Calculated properties

NF3 adsorbed on bare Rh(111), coverage 1.01 per nm², intact by rev-vdW-DF2 (remark: at best metastable, as a reacted form is lower in r2SCAN+rVV10) => min. d(N–Rh), adsorbate N to surface Rh 1.95 angstrom